Computed values

TlInSeCl6 (I-4) by DFT-PBEsol → formation energy from the elements -0.68 eV atom⁻¹
La3Cd2Sn2 (Immm) by hybrid DFT (HSE06) → formation energy from the elements -0.69 eV atom⁻¹
Al4As3Bi (P-43m) by DFT (r2SCAN) → formation energy from the elements -0.42 eV atom⁻¹
CsIn4Cl5 (I4/m) by PET-OMAD-S (machine-learned potential) → formation energy from the elements -0.99 eV atom⁻¹
KGaSe2 (I-42d) by PET-OMAD-S (machine-learned potential) → formation energy from the elements -0.90 eV atom⁻¹
HgZn3Se2Te2 (P3m1) by N12 → formation energy from the elements -0.38 eV atom⁻¹
Sc2CF2 (P-3m1) by r2SCAN+D3(BJ) → formation energy from the elements -2.75 eV atom⁻¹
SrYInSnO6 (R3) by MACE-MPA-0 (machine-learned potential) → formation energy from the elements -2.47 eV atom⁻¹